Computed values

When Cl<sub>i</sub> in Al1 Sc1 in No. 221 (in equilibrium with HCl and H<sub>2</sub> at 1 bar each, compound phases excluded) is calculated with r2SCAN+rVV10 on rescaled r2SCAN geometries (remark: not checked against measurements), the log10 of the solubility in Cl atoms per host atom (100 °C) is -27.5, the log10 of the solubility in Cl atoms per host atom (400 °C) is -17.5 and the log10 of the solubility in Cl atoms per host atom (800 °C) is -12.7.
When Cl<sub>i</sub> in Cu (copper) in No. 225 (1 bar Cl<sub>2</sub> atmosphere, in the absence of compound formation) is calculated with PBEsol on rescaled r2SCAN geometries (remark: not checked against measurements; the small cell strains the interstitial, raising its energy), the log10 of the solubility in Cl atoms per host atom (100 °C) is -60.2, the log10 of the solubility in Cl atoms per host atom (400 °C) is -35.4 and the log10 of the solubility in Cl atoms per host atom (800 °C) is -23.9.
We ran PBEsol on rescaled r2SCAN geometries on Cl<sub>i</sub> in Pd (palladium) in No. 225 (1 bar Cl<sub>2</sub> atmosphere, in the absence of compound formation) (remark: not checked against measurements; run without spin, though r2SCAN would give the crystal moments) and found that its log10 of the solubility in Cl atoms per host atom (100 °C) is -50.2, its log10 of the solubility in Cl atoms per host atom (400 °C) is -30.0 and its log10 of the solubility in Cl atoms per host atom (800 °C) is -20.6.
We ran RPBE on rescaled r2SCAN geometries on interstitial Cl in TaN in P-62m (Cl takes a site of N and pushes that atom out, under 1 bar of Cl2, if no compound forms) (remark: not checked against measurements; the small cell strains the interstitial, raising its energy) and found that its log10 of the solubility in Cl atoms per host atom (100 °C) is -97.6, its log10 of the solubility in Cl atoms per host atom (400 °C) is -56.2 and its log10 of the solubility in Cl atoms per host atom (800 °C) is -37.0.
We ran DFT-r2SCAN on interstitial Cl in Ru2Al3 in I4/mmm (under 1 bar each of HCl and H2, if no compound forms) (remark: not checked against measurements) and found that its log10 of the solubility in Cl atoms per host atom (100 °C) is -76.2, its log10 of the solubility in Cl atoms per host atom (400 °C) is -44.9 and its log10 of the solubility in Cl atoms per host atom (800 °C) is -30.2.
When Cl<sub>i</sub> in Al<sub>3</sub>Sc (scandium trialuminide) in No. 221 (in equilibrium with HCl and H<sub>2</sub> at 1 bar each, compound phases excluded) is calculated with RPBE on rescaled r2SCAN geometries (remark: not checked against measurements), the log10 of the solubility in Cl atoms per host atom (100 °C) is -62.2, the log10 of the solubility in Cl atoms per host atom (400 °C) is -36.2 and the log10 of the solubility in Cl atoms per host atom (800 °C) is -24.1.
When Cl<sub>i</sub> in RhAl (rhodium aluminide) in No. 221 (in equilibrium with HCl and H<sub>2</sub> at 1 bar each, compound phases excluded) is calculated with DFT-r2SCAN (remark: not checked against measurements; the small cell strains the interstitial, raising its energy), the log10 of the solubility in Cl atoms per host atom (100 °C) is -115.4, the log10 of the solubility in Cl atoms per host atom (400 °C) is -66.1 and the log10 of the solubility in Cl atoms per host atom (800 °C) is -43.1.
We ran PBEsol on rescaled r2SCAN geometries on Cl<sub>i</sub> in RuSi (ruthenium monosilicide) in No. 221 (1 bar Cl<sub>2</sub> atmosphere, in the absence of compound formation) (remark: not checked against measurements; the small cell strains the interstitial, raising its energy) and found that its log10 of the solubility in Cl atoms per host atom (100 °C) is -119.2, its log10 of the solubility in Cl atoms per host atom (400 °C) is -68.1 and its log10 of the solubility in Cl atoms per host atom (800 °C) is -44.4.
We ran r2SCAN+rVV10 on rescaled r2SCAN geometries on interstitial Cl in TaC in Fm-3m (Cl takes a site of C and pushes that atom out, under 1 bar of Cl2, if no compound forms) (remark: not checked against measurements; the small cell strains the interstitial, raising its energy) and found that its log10 of the solubility in Cl atoms per host atom (100 °C) is -112.7, its log10 of the solubility in Cl atoms per host atom (400 °C) is -64.3 and its log10 of the solubility in Cl atoms per host atom (800 °C) is -41.8.
We ran r2SCAN+rVV10 on rescaled r2SCAN geometries on Cl<sub>i</sub> in Rh (rhodium) in No. 225 (1 bar Cl<sub>2</sub> atmosphere, in the absence of compound formation) (remark: not checked against measurements; the small cell strains the interstitial, raising its energy) and found that its log10 of the solubility in Cl atoms per host atom (100 °C) is -76.6, its log10 of the solubility in Cl atoms per host atom (400 °C) is -44.7 and its log10 of the solubility in Cl atoms per host atom (800 °C) is -29.9.
When Cl<sub>i</sub> in Ir (iridium) in No. 225 (1 bar Cl<sub>2</sub> atmosphere, in the absence of compound formation) is calculated with RPBE on rescaled r2SCAN geometries (remark: not checked against measurements; the small cell strains the interstitial, raising its energy), the log10 of the solubility in Cl atoms per host atom (100 °C) is -117.1, the log10 of the solubility in Cl atoms per host atom (400 °C) is -67.2 and the log10 of the solubility in Cl atoms per host atom (800 °C) is -44.0.
We ran PBEsol on rescaled r2SCAN geometries on Cl<sub>i</sub> in TiSi<sub>2</sub> (titanium disilicide) in No. 70 (Cl kicks out one Si and occupies its site, Cl<sub>2</sub> partial pressure of 1 bar, neglecting compound formation) (remark: not checked against measurements) and found that its log10 of the solubility in Cl atoms per host atom (100 °C) is -52.6, its log10 of the solubility in Cl atoms per host atom (400 °C) is -31.2 and its log10 of the solubility in Cl atoms per host atom (800 °C) is -21.2.
When interstitial Cl in CuAl2 in I4/mcm (under 1 bar of Cl2, if no compound forms) is calculated with r2SCAN+rVV10 on rescaled r2SCAN geometries (remark: not checked against measurements), the log10 of the solubility in Cl atoms per host atom (100 °C) is -20.1, the log10 of the solubility in Cl atoms per host atom (400 °C) is -13.3 and the log10 of the solubility in Cl atoms per host atom (800 °C) is -10.1.
When Cl trapped at a vacancy in Ni in Fm-3m (ferromagnetic, vacancies in equilibrium, under 1 bar of Cl2, if no compound forms) is calculated with RPBE (remark: not checked against measurements), the log10 of the solubility in Cl atoms per host atom (100 °C) is -37.3, the log10 of the solubility in Cl atoms per host atom (400 °C) is -21.9 and the log10 of the solubility in Cl atoms per host atom (800 °C) is -14.7.
We ran r2SCAN+rVV10 on rescaled r2SCAN geometries on Cl<sub>i</sub> in Ru (ruthenium) in No. 194 (1 bar Cl<sub>2</sub> atmosphere, in the absence of compound formation) (remark: not checked against measurements; the small cell strains the interstitial, raising its energy) and found that its log10 of the solubility in Cl atoms per host atom (100 °C) is -96.7, its log10 of the solubility in Cl atoms per host atom (400 °C) is -55.8 and its log10 of the solubility in Cl atoms per host atom (800 °C) is -36.8.
When Cl trapped at a vacancy in Mo in Im-3m (vacancies in equilibrium, under 1 bar of Cl2, if no compound forms) is calculated with DFT-r2SCAN (remark: not checked against measurements), the log10 of the solubility in Cl atoms per host atom (100 °C) is -46.8, the log10 of the solubility in Cl atoms per host atom (400 °C) is -27.5 and the log10 of the solubility in Cl atoms per host atom (800 °C) is -18.5.
When Cl<sub>i</sub> in NiAl (nickel monoaluminide) in No. 221 (in equilibrium with HCl and H<sub>2</sub> at 1 bar each, compound phases excluded) is calculated with PBEsol on rescaled r2SCAN geometries (remark: not checked against measurements; the small cell strains the interstitial, raising its energy), the log10 of the solubility in Cl atoms per host atom (100 °C) is -87.2, the log10 of the solubility in Cl atoms per host atom (400 °C) is -50.4 and the log10 of the solubility in Cl atoms per host atom (800 °C) is -33.2.
When Cl<sub>i</sub> in CoAl (cobalt aluminide) in No. 221 (1 bar Cl<sub>2</sub> atmosphere, in the absence of compound formation) is calculated with RPBE on rescaled r2SCAN geometries (remark: not checked against measurements; run without spin, though r2SCAN would give the crystal moments; the small cell strains the interstitial, raising its energy), the log10 of the solubility in Cl atoms per host atom (100 °C) is -99.9, the log10 of the solubility in Cl atoms per host atom (400 °C) is -57.3 and the log10 of the solubility in Cl atoms per host atom (800 °C) is -37.5.
When interstitial Cl in W in Im-3m (under 1 bar each of HCl and H2, if no compound forms) is calculated with DFT-r2SCAN (remark: not checked against measurements), the log10 of the solubility in Cl atoms per host atom (100 °C) is -131.7, the log10 of the solubility in Cl atoms per host atom (400 °C) is -75.2 and the log10 of the solubility in Cl atoms per host atom (800 °C) is -48.9.